At the LAK ΔSCF on r2SCAN geometries level, an O atom (of a hydroxyl; neighbours Zn at 2.08 Å (which has 5 O), Zn at 2.11 Å (4 O), In at 2.19 Å (5 O); H at 0.975 Å; 0.98 Å from the defect) at interstitial H (charge +1; as a hydroxyl; nearest metals Zn at 2.5 Å, Zn at 2.5 Å, In at 2.7 Å, Ga at 3.0 Å and Ga at 3.0 Å) in a-InGaZnO4 cooled at a rate of 270 × 10¹² K/s (remark: a learned potential made the glass; without the cell's charged background, about 0.2 eV higher per unit of positive charge) shows a core-level O 1s binding-energy shift (relative to its element's mean in the defect-free film) of 2.04 eV.
According to HSE06 ΔSCF on r2SCAN+rVV10 geometries, an O atom (in C5H8O2; bonded to C, and to Si of the surface) of reacted acetylacetone (enol) (turned into C6H11O2 (with CH3 from the slab, on Si)) on CH3-terminated amorphous SiO2 (4.1 Si-CH3 nm⁻²) (coverage 0.69 per nm²) (remark: not checked against measurements; one small patch, and a learned potential made the glass; other products may be lower) has a core-level O 1s binding-energy shift (relative to O bonded to C in gaseous Hacac) of 0.35 eV.